Calculated properties

When orthorhombic GaFe2B2 [Cmmm] is calculated with LDA (VWN), the DOS near E_F (about ±0.2 eV) is 0.541 states/eV per atom, the spin polarisation near the Fermi level is -8.64 % and the largest local spin magnetic moment μ_spin is 1.268 μB.

When rhombohedral Nb2CN [R-3m] (uniaxial [0001] strain of +1.6%) is calculated with r²SCAN, the DOS near E_F (about ±0.2 eV) is 0.283 states/eV per atom, the Fermi velocity averaged over the Fermi surface is 7.742 10⁵ m/s, the strain energy per atom is 3.818 meV/atom and the tension-positive uniaxial stress is 6.748 GPa.

We ran DFT-LDA on Sc3AlC [Pm-3m] (on the lattice of Ti3AlC) (remark: doubtful) and found that its DOS near E_F (about ±0.2 eV) is 0.286 states/eV per atom.

We ran GGA-PBEsol on Th2BiN2 [I4/mmm] (at 4 GPa) and found that its DOS near E_F (about ±0.2 eV) is 0.188 states/eV per atom.

When trigonal WTaN2 [P3m1] ((11-20) plane strained biaxially by +2%) is calculated with GGA-PBE, the DOS near E_F (about ±0.2 eV) is 0.760 states/eV per atom, the Fermi velocity averaged over the Fermi surface is 2.657 10⁵ m/s, the strain energy per atom is 10.32 meV/atom and the average in-plane normal stress (+ tensile, − compressive) is 6.462 GPa.

We ran DFT-LDA on cubic SnAuZnLi [F-43m] and found that its DOS near E_F (about ±0.2 eV) is 0.222 states/eV per atom and its Fermi velocity averaged over the Fermi surface is 10.96 10⁵ m/s.

When Hf3W3Zn4 [Amm2] is calculated with DFT-LDA, the DOS near E_F (about ±0.2 eV) is 0.947 states/eV per atom.

When rhombohedral ZrSi4C3Ge2 [R3m] (at 9 gigapascals) is calculated with r²SCAN+rVV10 (remark: doubtful: the cells may differ in a second way, such as a distortion that only some of them made, so their differences needn't come from the stated change), the DOS near E_F (about ±0.2 eV) is 0.303 states/eV per atom.